crystal, space group, case, method, remark, substitution energy E_sub [eV]
Al7InN8, Pm, "N-site P (site 2 of 8), 1/16 substitution", r2SCAN+D3(BJ), doubtful: it includes the strain energy of another functional's geometry, 3.3
FeRu5Sc6, C2/m, "Ru-site Pd (site 1 of 3), 1/10 substitution", PET-OMat-S (machine-learned potential), -, -1.2
K2HF, P4/mmm, "K-site Sr (next to 4 F and 2 H), 1/16 substitution", r2SCAN, -, 0.9
AlGa3NAs3, Pmm2, "Ga-site Ti (site 3 of 3), 1/12 substitution", PET-OMat-S (machine-learned potential), -, -1.4
VTi3HfN5, R3m, "vanadium-site Mn, 1/4 substitution", r2SCAN+rVV10, "doubtful: the cells may be in different spin or electronic states, so their differences needn't come from the stated change", 0.7
TiS2I2, -, "S-site Cl (site 1 of 2) in a sheet, 1/12 substitution", r2SCAN+D3(BJ), doubtful: it includes the strain energy of another functional's geometry, 0.3
vanadium disilicide, P3212, "Si-site Co, 1/18 substitution", BEEF-vdW, -, 1.2
AuPd3Sb8, R-3, "Sb-site Bi (next to 1 Au, 2 Pd and 1 Sb), 1/16 substitution", PET-MAD-S 1.6 (machine-learned potential), -, 0.2